Sn2CsI5 (space group Cmmm, No. 65) (element: Cs) was studied in a learned potential, harmonic, on a structure that the potential relaxed and DFT didn't, where its lowest Γ-point optical phonon frequency from a machine-learned potential (negative if imaginary) equals -60 cm⁻¹, its highest Γ-point phonon frequency without LO-TO splitting (machine-learning potential) equals 113 cm⁻¹, its lowest phonon frequency at cell-doubling wavevectors from a machine-learning potential (negative if imaginary) equals -61 cm⁻¹, its largest imaginary phonon frequency from a machine-learning potential (given as negative, 0 if none) equals -61 cm⁻¹ and its maximum phonon frequency (machine-learning potential) equals 146 cm⁻¹.